Simulation summary

ferroelectric orthorhombic hafnia, substitutional N impurity at the O site neighboring a substitutional Zr impurity at the Hf site, charge 0, spin 1/2, on the O site with 3 Hf at a mean 2.10 Å, about C1 symmetry, nucleus: Hf with 6 O at 2.04 to 2.26 Å and 1 N at 2.18 Å, 2.18 Å from the atom with the most spin by HSE06 (remark: the electron may be partly the host's own; the isotropic part lacks core polarization) → ¹⁷⁷Hf principal hyperfine coupling constant (smallest in magnitude) -20.1 MHz, ¹⁷⁷Hf A-tensor eigenvalue of intermediate magnitude -20.7 MHz, hafnium-177 hyperfine interaction tensor eigenvalue farthest from zero -21.8 MHz